Simulation summary

compound; symmetry; system; theory; remark; result
4H-SiC; P6_3mc; N at an interstitial site (N_i), 4H polytype, charge +2, spin 1/2, about Cs symmetry, nucleus: Si with 3 C at 1.83 to 1.86 Å and 1 N at 1.84 Å, 1.84 Å from the atom with the most spin, mean of 2 alike; PBEsol on HSE06 geometries; -; Voronoi spin population of the atom 0.003 electrons
beta-Si3N4; P6_3/m; Mg–O defect pair (MgSi–ON), charge 0, spin 1/2, on the N site with 3 Si at a mean 1.74 Å, about C1 symmetry, nucleus: Si with 4 N at 1.72 to 1.74 Å, 1.74 Å from the atom with the most spin, the higher in isotropic coupling's size of 2 such; hybrid DFT (HSE06); -; "Voronoi spin population of the atom 0.002 electrons; s contribution to the site's PAW-sphere spin magnetisation -0.003 electrons; local p-channel spin population (PAW-sphere projection) -0.007 electrons; Nd↑ − Nd↓ in the atom's PAW sphere 0.007 electrons"
diamond cubic Si; Fd-3m; Se on Si's site next to a vacancy of Si, charge +1, spin 1/2, about Cs symmetry, nucleus: Se with 3 Si at 2.43 to 2.44 Å, part of the defect, 3.9 Å from the atom with the most spin; r2SCAN on HSE06 geometries; -; Voronoi spin population of the atom 0.009 electrons
o-HfO2; Pca2_1; Al on the Hf site (AlHf), charge 0, spin 1/2, about C1 symmetry, nucleus: Hf with 7 O at 2.04 to 2.27 Å, 3.69 Å from the atom with the most spin; hybrid DFT (HSE06); "a lower, rearranged state exists; the electron may be partly the host's own"; "Voronoi spin population of the atom -0.001 electrons; Nd↑ − Nd↓ in the atom's PAW sphere -0.001 electrons"
zinc-blende GaP; -; vacancy–vacancy defect pair (VGa–VP), charge -1, spin 1/2, about Cs symmetry, nucleus: Ga with 4 P at 2.36 to 2.38 Å, 3.71 Å from the atom with the most spin, mean of 2 alike; hybrid DFT (HSE06); this charge is never the stable one; "Voronoi spin population of the atom 0.008 electrons; s contribution to the site's PAW-sphere spin magnetisation 0.002 electrons; local p-channel spin population (PAW-sphere projection) 0.004 electrons; Nd↑ − Nd↓ in the atom's PAW sphere 0.002 electrons"
cubic Y2O3; Ia-3; O self-interstitial (O_i), charge +1, spin 1/2, about C1 symmetry, nucleus: O with 1 O at 1.32 Å and 3 Y at 2.31 to 2.60 Å, 1.32 Å from the atom with the most spin; r2SCAN on HSE06 geometries; -; Voronoi spin population of the atom 0.354 electrons
quartz (SiO2); P3_221; Ga on the Si site (GaSi), charge 0, spin 1/2, about C1 symmetry, nucleus: Si with 4 O at 1.60 to 1.62 Å, 4.06 Å from the atom with the most spin; r2SCAN on HSE06 geometries; HSE06, which gave the structure, may spread the hole too far; Voronoi spin population of the atom -0.001 electrons
zinc-blende Si0.5Ge0.5; -; B–vacancy defect pair (BSi–VSi), an ordered alloy, charge -1, spin 1, about Cs symmetry, nucleus: Si with 4 Ge at 2.40 to 2.42 Å, 4.44 Å from the atom with the most spin, mean of 2 alike; PBEsol on HSE06 geometries; -; Voronoi spin population of the atom 0.054 electrons
cassiterite (SnO2); -; N on the O site (NO), charge 0, spin 1/2, about C2v symmetry, nucleus: Sn with 6 O at 2.04 to 2.07 Å, 4.7 Å from the atom with the most spin; r2SCAN on HSE06 geometries; -; Voronoi spin population of the atom -0.001 electrons